Within SevenNet-l3i5 (machine-learned potential), tetragonal RhV₄ in I4/m is found to have a GH of 38.85 GPa, a modulus of elasticity (Hill average) of 108.5 GPa, an elastic modulus C11 of 221.3 GPa, an elastic modulus C12 of 139.9 GPa, an elastic modulus C13 of 160.3 GPa and an elastic modulus C33 of 214.2 GPa.

Within PET-OMAD-S (machine-learned potential), monoclinic ordered CdGeP₀.₅As₁.₅ in C2 is found to have a GH of 28.19 GPa, a modulus of elasticity (Hill average) of 73.42 GPa, a Poisson's ratio (Hill) of 0.302, a polycrystalline longitudinal elastic wave velocity vl of 4.306 km s⁻¹, a polycrystalline shear wave velocity of 2.293 km s⁻¹ and a Debye temperature from elastic wave velocities of 263.6 K.